Simulation summary

hexagonal ordered Rb0.5Na0.5YO2 (space group #187) was studied in r2SCAN, where its theoretical density equals 4.69 g/cm^3 and its crystal binding energy relative to isolated atoms equals 5.66 eV/atom.
triclinic Li6InN3 (space group #2) was studied in G0W0 with spin-orbit coupling, where its calculated band gap equals 2.84 eV.
Within HSE06, orthorhombic Cs2BaSiO4 (space group #64) is found to have a calculated band gap of 4.99 eV.
Within r2SCAN, tetragonal MnTiN2 (space group #123) is found to have a mean atomic volume of 9.4 A^3/atom.
rhombohedral Cs3In(O2)3 (space group #155) was studied in the study of doping limits (r2SCAN, against HSE06's band edges), where its p-type Fermi-level pinning energy above the valence-band maximum equals 2.93 eV.
Within HSE06 (on a learned potential's structures, which DFT didn't relax again where its forces were small, with any size correction from that potential's own relaxations, and in HSE06's lattice), tetragonal SrLaPrCo2ThO8 (space group #99) (ion: O, by: vacancy, directions: 1) is found to have an O vacancy migration barrier along the lowest-energy path (HSE06) of 0.25 eV.
Within PBEsol, at the ground state's structure, monoclinic ordered CsSr0.5Ca0.5I3 (space group #14) is found to have a Ce(III) 5d level depth below E_C (est.) of 1.83 eV.
monoclinic Sr32Ge7RuN32 (space group #5) was studied in r2SCANh, where its formation energy equals -0.72 eV/atom.
orthorhombic Bi4Ti9O18 (space group #47) was studied in r2SCAN, where its mean atomic volume equals 13.7 A^3/atom.
Within r2SCAN, YZrAs2 (space group Fd-3m) is found to have an elongation of the equilibrium crystal shape of 1, a particle flatness (Wulff model) of 1, a Wulff area ratio A_{hkl}/A_total for the dominant form of 100 %, a surface energy weighted by Wulff facet area fractions of 0.72 J/m2 and an energy of formation of a 5 nm nanocrystal of -1.399 eV/atom.
a tetragonal NaHfPd6(101) slab (space group #123) was studied in r2SCAN, where its work function φ equals 4.00 eV.
trigonal SrVTeO6 (space group #149) was studied in r2SCAN, where its shear modulus μ equals 44 GPa and its Young's modulus E equals 117 GPa.